LAK on r2SCAN geometries predicts that SnO2 (P42/mnm) with Cl on 1.04% of the O sites (5.7×10²⁰ cm⁻³) (periodic array of neutral dopants, at the undoped r2SCAN lattice, site symmetry mm2, no spin-orbit coupling) (remark: not checked against measurements; another form is close in energy, and other methods may prefer it) has a Fermi level above the conduction band edge (undoped host with as many electrons in jellium) of 0.862 eV. RPBE//rev-vdW-DF2 gives the surface reaction CHCCH(ad) → CHC(ad) + CH(ad) on Si-terminated MoSi2(10-11) (hexagonal phase) an activation barrier from the adsorbed reactant of 1.97 eV. r2SCAN predicts that interstitial O in diamond cubic Si in Fd-3m (in its lowest form at each charge) has a lowest principal value of the elastic dipole (positive if it expands the crystal) (charge 0) of 2.4 eV, a middle principal value of the elastic dipole (positive if it expands the crystal) (charge 0) of 2.4 eV and a highest principal value of the elastic dipole (positive if it expands the crystal) (charge 0) of 17.7 eV. CCSD(T)//PBE0-D3(BJ) gives the gas-phase reaction BEt3 + H2S → BEt2(SH) + C2H6 (remark: not checked against measurements; the barrier from the reactants' complex may be much higher) an activation enthalpy at 298 K (one step, from separated reactants) of 81.1 kJ/mol.